Formula & Symmetry & Case & observed & Functional & Remark & Result \\
\hline
FeWO$_{3}$F$_{3}$ & No. 146 & - & - & r²SCAN+U+rVV10 & - & formation energy -2.4 eV/atom \\
high-temperature Y(BH$_{4}$)$_{3}$ & - & - & - & r²SCANh & - & formation energy -0.3 eV/atom \\
MgInGaSe$_{4}$ (121) & No. 82 & - & - & r²SCAN+rVV10 & - & γ$_{surf}$ 0.6 J/m2 \\
SrNi2O4 & P-1 & - & - & r²SCAN+U & the magnetic order is undecided & maximum local moment m$_{max}$ 1.00 μB; μ_0M_s 0.00 T; FM stabilisation energy against the most favourable competing order -3 meV per magnetic atom \\
Lu$_{2}$Ta$_{3}$ReRu$_{8}$OsSn$_{5}$ & No. 1 & - & - & r2SCAN & - & shear modulus 118 GPa; modulus of elasticity in tension 299 GPa \\
LaCu$_{2}$InO$_{5}$ & No. 7 & - & - & r2SCAN & - & maximum local moment m$_{max}$ 0.64 μB; μ_0M_s 0.00 T; FM stabilisation energy against the most favourable competing order -2 meV per magnetic atom \\
K$_{3}$MoCr$_{2}$H$_{12}$ & No. 12 & - & - & r2SCAN & the magnetic order is undecided & maximum local moment m$_{max}$ 2.06 μB; μ_0M_s 0.00 T \\
Li$_{5}$CuSb$_{2}$O$_{8}$ & No. 3 & - & - & a learned potential, on a structure that the potential relaxed and DFT didn't & - & volume of the MLFF-optimized structure without DFT optimization 9.63 Å³/atom; MLIP formation energy (MLIP-relaxed structure, no DFT relaxation) -1.889 eV/atom; MLIP energy above competing phases (MLIP-relaxed structure, no DFT relaxation) 64 meV/atom \\
alpha-hexacelsian (BaAl$_{2}$Si$_{2}$O$_{8}$) & - & - & BaAl2Si2O8 (celsian, C2/c): Young's modulus 100 GPa (298 K, flexure modulus) & r²SCAN+rVV10 & - & shear modulus 39 GPa; modulus of elasticity in tension 102 GPa \\
Ca3NbO5 & P-1 & - & - & r2SCAN & - & mean atomic volume 13 Å³/atom \\
MgFe$_{3}$O$_{4}$ & No. 10 & - & - & r²SCAN+U & - & maximum local moment m$_{max}$ 3.43 μB; μ_0M_s 0.00 T; FM stabilisation energy against the most favourable competing order -52 meV per magnetic atom \\
Mo2O2BrCl5 & Cm & - & - & r²SCAN+U+rVV10 & - & maximum local moment m$_{max}$ 0.43 μB; μ_0M_s 0.00 T; FM stabilisation energy against the most favourable competing order -1 meV per magnetic atom \\
Y2Sc4Rh3B6 & P6/mmm & - & - & r2SCAN & - & formation energy -0.8 eV/atom \\
Pd$_{3}$AgAuZn$_{4}$Al & No. 99 & - & - & r²SCAN+rVV10 & - & crystal density 10.49 g/cm³; E$_{compound}$ − E$_{competing}$ phases 19 meV/atom; cohesive energy 3.55 eV/atom; density of states at the Fermi level 0.30 per eV per atom \\
BiSc$_{3}$O$_{6}$ & No. 14 & - & - & r²SCAN+rVV10 & - & formation energy -3.2 eV/atom \\
Pd$_{2}$InF$_{7}$ & No. 18 & - & - & r2SCAN & - & formation energy -2.0 eV/atom \\
CdBr3Cl2 & P-1 & (10-1) surface & - & r²SCAN+rVV10 & - & γ$_{surf}$ 0.2 J/m2 \\
CuSc$_{2}$O$_{4}$ & No. 14 & - & - & r2SCAN & - & formation energy -2.9 eV/atom \\
NaCa$_{3}$Mn$_{8}$Si$_{8}$ (001) & No. 123 & - & - & PBEsol & - & γ$_{surf}$ 1.3 J/m2 \\
β-quartz-type AlPO$_{4}$ (10$\bar{1}$1) & - & - & - & r2SCAN & - & γ$_{surf}$ 1.3 J/m2 \\
CuIn2WO4 & P-1 & - & - & r2SCAN & - & formation energy -1.5 eV/atom \\
CuFeSc$_{2}$O$_{5}$ & No. 51 & - & - & r²SCAN+U & - & calculated minimum vertical gap between the valence and conduction bands 0.88 eV \\
ErMnSi & No. 129 & - & - & r2SCAN & 4f moments left out & maximum local moment m$_{max}$ 3.52 μB; μ_0M_s 0.00 T; modulus of the electron spin polarization P(E$_{F}$) 0.00 %; FM stabilisation energy against the most favourable competing order -161.8 meV per magnetic atom \\
PdS$_{2}$O$_{7}$ (310) & No. 63 & - & - & r²SCAN+rVV10 & - & γ$_{surf}$ 0.2 J/m2 \\
Zn$_{2}$TiTe$_{4}$ & No. 58 & - & - & r²SCAN+rVV10 & - & mean atomic volume 28 Å³/atom \\
Mn5B3 & I4/mcm & (112) surface & - & r2SCAN & - & γ$_{surf}$ 2.8 J/m2 \\
Cs$_{3}$NaAu$_{4}$ & No. 217 & - & - & r2SCAN & - & mean atomic volume 37 Å³/atom \\
Co$_{11}$Ni$_{2}$Ga$_{3}$ & No. 166 & - & - & r2SCAN & - & maximum local moment m$_{max}$ 2.12 μB; μ_0M_s 1.34 T; modulus of the electron spin polarization P(E$_{F}$) 56 %; FM stabilisation energy against the most favourable competing order 54 meV per magnetic atom \\
LiMn2Si & Fm-3m & - & - & r2SCAN & - & mean atomic volume 13 Å³/atom \\
Ga$_{2}$MoO$_{6}$ & No. 14 & - & - & r²SCAN+rVV10 & - & crystal density 5.52 g/cm³; E$_{compound}$ − E$_{competing}$ phases 5 meV/atom; cohesive energy 5.36 eV/atom \\
Fe$_{6}$CoRhPt (0001) & No. 164 & - & - & r2SCAN & - & work function 3.8 eV \\
Na$_{2}$TeI$_{6}$ & No. 14 & - & - & HSE06 & - & calculated band gap E$_{g}$ 2.3 eV \\